Calculated properties

formula & method & remark & result \\
\hline
H-transfer step from adsorbed CH$_{3}$CH$_{2}$CH to the Mo(321) surface, CH$_{3}$CH$_{2}$CH* → CH$_{3}$CH$_{2}$C* + H* & harmonic transition-state theory on rev-vdW-DF2 & this method missed its lab check on barriers & log10 of the forward rate constant in s⁻¹ (200 °C) 10.9; log10 of the forward rate constant in s⁻¹ (300 °C) 11.2; log10 of the forward rate constant in s⁻¹ (400 °C) 11.5; log10 of the backward rate constant in s⁻¹ (300 °C, per site at unit coverages) 3.6 \\
CH$_{3}$C(C)CHC(C)CH$_{3}$* + O* → CH$_{3}$C(C)CHC(C)CH$_{2}$* + OH* on Ru(0001) & harmonic transition-state theory on optB88-vdW//rev-vdW-DF2 & the same calculation in rev-vdW-DF2 missed its lab check on barriers; the barrier may be too low, as DFT didn't follow the whole path & log10 of the forward rate constant in s⁻¹ (200 °C, per site at unit coverages) -3.0; log10 of the forward rate constant in s⁻¹ (300 °C, per site at unit coverages) -0.2; log10 of the forward rate constant in s⁻¹ (400 °C, per site at unit coverages) 1.8; log10 of the backward rate constant in s⁻¹ (300 °C, per site at unit coverages) 7.5 \\